Simulation summary

Formula & Symmetry & System & Theory & Remark & Softest optical mode frequency at q = 0 (negative if unstable) [1/cm] \\
\hline
ordered Hg$_{0.2}$Cd$_{0.8}$S & R3m & - & PET-OMat-S (machine-learned potential) & - & 24.11 \\
LaSO & Cmce & - & MACE-MPA-0 (machine-learned potential) & - & 105.6 \\
ordered SnHg$_{2}$Se$_{1.5}$Te$_{1.5}$ & Cm & - & MACE-MPA-0 (machine-learned potential) & - & 17.44 \\
C15 TaV$_{2}$ & - & uniaxial strain ε = +1% along [001] & r²SCAN & - & 128.9 \\
Nb$_{3}$VO$_{8}$ & Cmmm & - & PET-OMat-S (machine-learned potential) & - & 72.33 \\
ordered TaAs$_{0.5}$P$_{0.5}$ & Imm2 & uniaxial strain ε = +1.5% along [010] & GGA-PBE & - & 127.4 \\
WC-type niobium mononitride & P-6m2 & under an applied pressure of 8 GPa & GGA-PBEsol & - & 546.4 \\
ordered In$_{0.5}$Ga$_{1.5}$O$_{3}$ & Cm & - & MACE-MPA-0 (machine-learned potential) & - & 66.85 \\
ordered KTa$_{0.5}$Nb$_{0.5}$O$_{3}$ & P4/mmm & +1% (110) biaxial strain & GGA-PBE & - & -221.3 \\
GeSi3 & R3m & -1.2% biaxial strain in the (0001) plane & MACE-MPA-0 (machine-learned potential) & - & 102.5 \\
FeNi$_{3}$B$_{3}$ & Cc & - & SevenNet-l3i5 (machine-learned potential) & - & 90.30 \\
InGaPAs & P-4m2 & +0.75% biaxial strain in the (001) plane & GGA-PBEsol & - & 48.45 \\
purple plague (AuAl$_{2}$) & Fm-3m & [111] axis strained by +1%, remaining dimensions unchanged & EAM (force field) & - & 161.7 \\
ordered Sn$_{0.0625}$Ge$_{0.0625}$Si$_{0.875}$ & P-42m & - & PET-OMat-S (machine-learned potential) & - & 88.04 \\
Hf$_{3}$Zr$_{3}$RuN$_{7}$ & I4mm & - & PET-OMAD-S (machine-learned potential) & - & 63.27 \\
Ba2PbSnO6 & Fm-3m & - & GGA-PBE & - & -136.4 \\
Ca$_{3}$Zn$_{2}$O$_{5}$ & R-3m & - & rigid-ion Morse (force field) & - & 70.15 \\
Hf$_{4}$SiC & Imma & - & PET-OMAD-S (machine-learned potential) & - & 71.58 \\
SnPbGe$_{2}$ & P-4m2 & - & MACE-MPA-0 (machine-learned potential) & - & 37.75 \\
In5AlSb6 & P3m1 & - & GGA-PBEsol & - & 22.58 \\
Sn$_{5}$ZnP$_{2}$BiAs & Amm2 & - & GGA-PBE & - & -60.86 \\
Sn$_{2}$CO$_{2}$ & - & freestanding sheet & WC & - & 106.5 \\
aluminium sulfide (Al$_{2}$S$_{3}$) & R-3c & - & GGA-PBE & - & 163.1 \\
SrAgSH & P4/nmm & - & SevenNet-0 (machine-learned potential) & doubtful: it relaxed to a cell whose proportions differ from the given one's by over 8% & 44.18 \\
ReW2NbSe8 & Pmm2, no. 25 & - & GFN1-xTB (tight binding) & doubtful: it relaxed to a cell whose proportions differ from the given one's by over 8% & 21.95 \\
4H-silicon carbide & - & under an applied pressure of 7.5 GPa & GGA-PBEsol & doubtful: the pseudopotential, basis or grid may have caused an error & 186.4 \\
WSeTe & - & freestanding sheet & GGA-PBE & - & 135.8 \\
Ag$_{2}$CuIn & I-4m2 & - & MACE-MPA-0 (machine-learned potential) & - & 80.64 \\
gallium(III) nitride (GaN) & P-6m2 & - & vdW-DF2 & doubtful: it relaxed to a cell whose proportions differ from the given one's by over 8% & 41.00 \\
Pb$_{3}$S$_{2}$Se & P-3m1 & uniaxial strain ε = +0.75% along [0001] & GGA-PBE & - & 18.70 \\
Ir$_{2}$Si & P6$_{3}$/mmc & under an applied pressure of 20 GPa & GGA-PBEsol & - & -100.5 \\
Al$_{2}$Cu & P-3m1 & [1-100] axis strained by +1.5%, remaining dimensions unchanged & revPBE & - & 154.1 \\